| Crystal | Symmetry | System | Method | Remark | Result |
|---|---|---|---|---|---|
| SnPt2Sc | P6_3/mmc | - | HSE | - | theoretical band gap 0.00 eV |
| Sr2NaNSe | P4/mmm | - | GGA-PBEsol | - | V/N 23.6 Å^3/atom |
| NbCo2Cu | Fm-3m | - | optB88-vdW | - | lowest zone-center optical phonon frequency (negative if imaginary) 200.7 cm^-1 |
| LaNiSiN | P4/nmm | - | SevenNet-l3i5 (machine-learned potential) | - | incompressibility 137 GPa |
| MgZrN2 | R-3m | - | r²SCAN | - | cell parameter a 3.212 Å; c-axis lattice parameter 15.37 Å; crystallographic density Dx 5.207 g/cc; avg. NN distance rNN 2.238 Å; minimum first-shell coordination distance d_min of Mg 2.286 Å; longest Mg bond length in the first coordination shell 2.286 Å |
| Cd2Hg2ZnS5 | I-4m2 | - | PET-OMat-S (machine-learned potential) | - | Voigt–Reuss–Hill shear modulus 18.71 GPa; Hill Young's modulus EH 50.36 GPa; stiffness matrix element C11 84.77 GPa; stiffness matrix element C12 29.92 GPa; stiffness matrix element C13 47.77 GPa; stiffness matrix element C33 69.67 GPa |
| In2Ga3AsBi4 | R3m | - | HSE | - | theoretical band gap 0.00 eV |
| OsSrNa2O6 | Fm-3m | - | GGA-PBEsol | doubtful | hole conductivity effective mass (directional harmonic mean) 2.817 m_e |
| Sr2H3F | Pn-3m | - | GGA-PBEsol | - | polycrystalline P-wave velocity 4.992 km/s; aggregate shear-wave velocity VS 2.903 km/s; Debye temperature from elastic wave velocities 379.9 K |
| BIBO (BiB3O6) | - | - | r²SCAN | - | formation enthalpy -2.32 eV per atom |
| MgMoRu2 | P4/mmm | - | PET-OMat-S (machine-learned potential) | without LO-TO splitting | highest phonon wavenumber at q = 0 (without LO–TO splitting) 334 cm^-1 |
| Au3RbSi | R3m | +1.5% biaxial strain in the (11-20) plane | N12 | - | energy difference ΔE with respect to the unstrained lattice 2.657 meV atom⁻¹; half-trace of the in-plane stress tensor (compression negative) 1.262 GPa |
| Al3Pt5 | Cmmm | - | LDA | - | V/N 14.1 Å^3/atom |
| CdInMn | Pmmm | - | PET-OMat-S (machine-learned potential) | - | formation enthalpy 0.16 eV per atom |
| Na2TiCrSe4 | P2/m | - | TM | - | total magnetic moment per atom 0.50 μB/atom |
| ZrAuGa | F-43m | - | SCAN+rVV10 | - | average electron effective mass 0.50 m_e |
| GaZnIr2 | P4/mmm | - | mBEEF | doubtful | mean carrier speed at the Fermi energy 10.54 10⁵ m/s |
| Cs2KMoBr4F2 | I4/mmm | - | HSEsol | - | total magnetic moment per atom 0.30 μB/atom |
| PdPtYLa | Amm2 | - | HSEsol | - | DOS within ~0.2 eV of EF 0.526 states/eV per atom; mean carrier speed at the Fermi energy 5.361 10⁵ m/s |
| PtRh2Cu3 | P3m1 | - | LDA | - | V/N 12.6 Å^3/atom |
| SnSi2Ge3 | I-4m2 | -2% uniaxial strain along [001] | r2SCAN-L | - | energy difference ΔE with respect to the unstrained lattice 2.999 meV atom⁻¹; stress along the uniaxial loading direction (positive for tension) -1.542 GPa |
| NbHfO4 | I-4m2 | at 12 GPa | vdW-DF3-opt2 | - | V/N 12.3 Å^3/atom |
| Ir7W | Fm-3m | - | rSCAN | - | formation enthalpy -0.14 eV per atom |
| Ga4NPAs2 | Amm2 | - | r²SCAN | - | cell parameter a 3.773 Å; unit-cell parameter b 7.544 Å; c-axis lattice parameter 10.67 Å; crystallographic density Dx 5.182 g/cc; avg. NN distance rNN 2.197 Å |